Computed values

GGA-PBE gives ordered MgS0.5Te0.5 (P3m1) (-2.4% biaxial strain in the (11-20) plane) (remark: without LO-TO splitting) a top zone-centre optical mode of 347 1/cm.
PET-OMat-S (machine-learned potential) predicts that NbAsI (Cm) (remark: without LO-TO splitting) has a top zone-centre optical mode of 274 1/cm.